Computed values

SrMg2Zn2O5 (space group C2/m) by HSE06 (remark: doubtful: it includes the strain energy of another functional's geometry) → alloy formation enthalpy from the C2/m parent compounds SrMg4O5 and SrZn4O5 -21.35 meV/atom